When CuFeSc2O5 (P-6m2) is calculated with r2SCAN+U, the compression modulus is 172 GPa.
When Al3OF7 (Pmn21) is calculated with DFT-r2SCAN, the compression modulus is 132 GPa.
When BaMnFeS4 (C2/m) is calculated with DFT-r2SCAN, the compression modulus is 38 GPa.
We ran DFT-r2SCAN on FeGa (Pnma, orthorhombic) and found that its compression modulus is 125 GPa.